First-principles data

LaScAl4 (space group C2/m) | DFT (r2SCAN) | cell length a: 9.609 angstrom | b-axis length: 5.546 angstrom | lattice parameter c: 9.724 angstrom
(10-10)-oriented Hf3IrAl3Si2 surface (space group P-62m), 22.7 Å thin film | DFT (r2SCAN) | specific surface energy: 1.58 J m-2
Cu3AgNb4O12 (space group P1) | DFT (r2SCAN) | calculated density: 6.311 g/cm^3 | avg. NN distance r_NN: 1.937 angstrom | cell length a: 5.217 angstrom | b-axis length: 5.617 angstrom | lattice parameter c: 7.765 angstrom | average distance from Cu to its 3 nearest neighbors: 2.008 angstrom
α-AgAlO2, cobalt dopant on a silver site, 1 out of 7 | DFT (PBEsol) | computed gap between the highest occupied and lowest unoccupied levels: 0.259 eV